Simulation summary

Crystal & System & Theory & Remark & Result \\
\hline
clean TiN(100) surface with an adsorbed W_5 cluster & lowest form found, unreacted with the surface & RPBE & the same calculation in r2SCAN+rVV10 missed its lab check; the program warned about an electronic state & E$_{b}$ = [n E$_{adatom}$/slab − E$_{cluster}$/slab − (n − 1) E$_{slab}$]/n 2.51 eV; energy to remove one atom from the cluster as an isolated adatom 3.23 eV; formation energy per atom with respect to bulk metal 2.36 eV; average binding energy per atom of the supported cluster, free-atom reference (positive = bound) 5.29 eV; fragmentation energy into adsorbed clusters of 3 and 2 atoms 4.47 eV \\
a 6-atom Mg cluster on bare cubic TaN(100), distorted & lowest form found, unreacted with the surface & r2SCAN+rVV10 & this method missed its lab check; a larger cell may hold a lower, longer shape; the slab's magnetism may be an artefact; a soft, vacancy-free slab, unlike the real crystal & E$_{b}$ = [n E$_{adatom}$/slab − E$_{cluster}$/slab − (n − 1) E$_{slab}$]/n 0.52 eV; energy to remove one atom from the cluster as an isolated adatom 0.97 eV; formation energy per atom with respect to bulk metal -0.04 eV; average binding energy per atom of the supported cluster, free-atom reference (positive = bound) 1.85 eV; fragmentation energy into adsorbed clusters of 4 and 2 atoms 0.98 eV; fragmentation energy into adsorbed clusters of 3 and 3 atoms 0.68 eV \\
4-atom Sn cluster supported on α-cristobalite SiO$_{2}$(101) with a single-silanol density of 4.9 nm⁻² & lowest form found, unreacted with the surface & HSE06+D3(BJ)//r2SCAN+rVV10 & the same calculation in r2SCAN+rVV10 missed its lab check & E$_{b}$ = [n E$_{adatom}$/slab − E$_{cluster}$/slab − (n − 1) E$_{slab}$]/n 1.72 eV; average binding energy per atom of the supported cluster, free-atom reference (positive = bound) 2.52 eV; fragmentation energy into adsorbed clusters of 2 and 2 atoms 3.49 eV \\
5-atom Al cluster on the bare, p(2×2)-reconstructed Si(100) surface with buckled dimers & lowest form found, unreacted with the surface & rev-vdW-DF2 & the same calculation in r2SCAN+rVV10 missed its lab check; the flat form isn't level & E$_{b}$ = [n E$_{adatom}$/slab − E$_{cluster}$/slab − (n − 1) E$_{slab}$]/n 0.57 eV; energy to remove one atom from the cluster as an isolated adatom 1.27 eV; formation energy per atom with respect to bulk metal -0.17 eV; average binding energy per atom of the supported cluster, free-atom reference (positive = bound) 3.51 eV; fragmentation energy into adsorbed clusters of 3 and 2 atoms 0.23 eV \\